Calculated properties

With DFT-r2SCAN, we obtain for Y5N3Te3 (space group Cmcm) a mean atomic volume of 27.5 Å³/atom.

With r2SCAN+rVV10, we obtain for barium aluminum tantalate (Ba2AlTaO6) (space group Fm-3m) a bulk modulus B_0 of 183 GPa.

Calculations on ZnBe2N2 (space group P-3m1) with DFT-r2SCAN yield a mean atomic volume of 7.7 Å³/atom.

Calculations on InAlSe3 (space group Cc) with DFT-r2SCAN yield a mean atomic volume of 27.2 Å³/atom.

Calculations on Ga2Al4O9 (space group C2/m) with DFT-HSE06 yield a mean atomic volume of 9.7 Å³/atom.

With r2SCAN+U, we obtain for Sr7LuMn8Se8O48 (space group P1) a formation energy per atom of -1.84 eV atom⁻¹.

Calculations on ScSnF5·H2O (space group Cm) with r2SCAN+rVV10 yield a computed energy band gap of 3.87 eV.

With DFT-HSE06, we obtain for NaBaTiTaO6 (space group F-43m) a formation energy per atom of -2.96 eV atom⁻¹.

With r2SCAN+rVV10, we obtain for Bi2Mn(TeO6)(SeO4)2 (space group P-31c) a density ρ of 5.71 g/cm3, an energy above the convex hull of competing phases of 47 meV per atom and a cohesion energy of 3.96 eV atom⁻¹.

With DFT-HSE06, we obtain for RuC2O2I2 (space group C2/c) a computed minimum direct energy gap of 3.24 eV and a computed band gap with SOC of 3.07 eV.

With DFT-r2SCAN, we obtain for the MnCo3NiAl5(11-23) surface (space group R3m) a surface energy σ of 2.10 J m-2.

Calculations on Sc3SbTe (space group Pnma) with DFT-PBEsol yield a modulus of rigidity (G) of 34 GPa and a Young's modulus of 89 GPa.

With DFT-HSE06, we obtain for InAl3Sb4 (space group Pmc2_1) a computed energy band gap of 1.28 eV.

Calculations on the La5Tl3(001) surface (space group P4/ncc) with DFT-r2SCAN (remark: on (001), next to La) yield an E_ads(dissociated CH4, adjacent fragments, r2SCAN) of -0.97 eV.

With r2SCANh, we obtain for CuMg23Mo7ReN32 (space group Cm) a net spin moment of 0.00 Bohr magnetons per atom.

With r2SCAN+rVV10, we obtain for Sn3Ta2NbSe6 (space group P6_3) a computed energy band gap of 0.00 eV.